According to M05-2X, Mg3Te2S [Cc, No. 9] (under biaxial strain of -1.5% in the (001) plane) has a theoretical E_gap of 5.32 eV. At the WC level, 3R-LaCuO2 (+1% strain applied along the [11-20] axis) shows a theoretical E_gap of 2.39 eV. According to HSE06, AlBP2 [P-4m2, No. 115] (-0.5% strain applied along the [110] axis) has a theoretical E_gap of 1.36 eV. At the GW (G0W0@PBEsol) level, bismite (bismuth oxide) ((001) plane strained biaxially by +1.6%, remaining dimensions unchanged) shows a theoretical E_gap of 3.12 eV. Measurements on unstrained Bi2O3 (P21/c) find a band gap of 2.8 eV (approximate). According to HSE06, Cs2Sr2PAs [P4mm, No. 99] has a theoretical E_gap of 1.74 eV. At the HSE06 level, Ta2VGeSi5 [C2, No. 5] shows a theoretical E_gap of 0.00 eV. According to PBEsol, MgVO3 [Cmcm, No. 63] (-3% [001] uniaxial strain, lateral dimensions fixed) has a theoretical E_gap of 0.74 eV. According to HSEsol, CaSnI4 [C2/m, No. 12] has a theoretical E_gap of 2.72 eV.